Simulation summary

DFT (r2SCAN) run on Y4MgGe4 in Pnma, orthorhombic finished: V/N = 22.7 Å³ per atom
DFT (r2SCAN) run on VPd8 in I4/mmm, tetragonal finished: smallest palladium–palladium separation d_min = 2.68 Å, nearest-neighbour V–Pd distance = 2.71 Å
DFT (r2SCAN) run on Cu2IrS4 in Imma, orthorhombic finished: bare Drude plasma energy = 2.15 eV, smallest eigenvalue of the unscreened plasma frequency tensor = 1.83 eV, ħω of the lowest plasmon = 21.13 eV, solar absorptance of an opaque sample = 57 %, visible light transmittance of a 10 nm film = 49 %, hyperbolic bandwidth = 0.00 eV
DFT (r2SCAN) run on W3CrB3 in Cmcm, orthorhombic finished: density of states at the Fermi level with spin-orbit coupling = 0.37 per eV per atom, E_coh (SOC) = 6.74 eV atom⁻¹
r²SCAN+U run on YFeO3 in R-3c finished: m*_DOS (electrons) = 27 m0, effective density of states at the conduction band edge at 300 K = 3.4e+21 cm^-3, energy of the next same-spin conduction band above the lowest conduction band = 0.06 eV, effective hole mass = 1.2 m0, m*_DOS,h = 3.2 m0, VB effective density of states at 300 K = 1.4e+20 cm^-3
DFT (r2SCAN) run on beta-MgAgSb in P4/nmm, tetragonal finished: free-carrier plasma frequency = 2.10 eV, root mean square (RMS) electron velocity on the Fermi surface = 6.19 ×10⁵ m/s, λ × ρ_0 = 70.5 ×10⁻¹⁶ Ω m², smallest intraband plasma frequency = 1.93 eV, ω_p,max = 2.19 eV, best-axis ρλ = 68.0 ×10⁻¹⁶ Ω m²
DFT (r2SCAN) run on Mo3Zn2N in P4132, cubic finished: Fermi-level DOS projected onto Mo 4d orbitals (per eV per Mo atom) = 0.93, Fermi-level DOS projected onto Zn 3d orbitals (per eV per Zn atom) = 0.022, Fermi-level DOS projected onto N 2p orbitals (per eV per N atom) = 0.075
DFT (r2SCAN) run on Ge5Se6 in C2/m, monoclinic finished: Ge 4s orbital occupancy per atom = 1.8, Ge 4s-band center vs. E_F (occupied states) = -7.28 eV, Ge 4p orbital occupancy per atom = 2.0, Se 4p orbital occupancy per atom = 4.3, Se 4p-band center vs. E_F (occupied states) = -3.18 eV